Within r2SCAN, Ni1 Pu2 S4 Tl1 [No. 63] is found to have a volume of 23.6 Å³ per atom.